Calculations on YNi4SnAl2 (R-3m, No. 166) with DFT-LDA yield a volume of 15 Å³/atom.
With PET-MAD-S 1.6 (machine-learned potential), we obtain for Al5Ga3N4As4 (R3m, No. 160) a volume of 16 Å³/atom.
With DFT-LDA, we obtain for GaAlAs2 (P-4m2, No. 115) a volume of 22 Å³/atom.
With WC, we obtain for NaRuFeP2 (I-4m2) a volume of 14 Å³/atom.